Simulation summary

Within r²SCAN-D4//ωB97X-D3(BJ), the gas-phase dissociative ionization e⁻ + Ga(allyl)Me → GaMe⁺ + allyl + 2 e⁻ (remark: not checked against measurements) is found to have a 0 K thermochemical threshold energy of 8.52 eV.
Within PBE0-D3(BJ)//ωB97X-D3(BJ), the gas-phase dissociative ionization e⁻ + RhCp(py) → Rh(py) + Cp⁺ + 2 e⁻ (py: pyridine) (remark: not checked against measurements) is found to have a 0 K thermochemical threshold energy of 11.98 eV.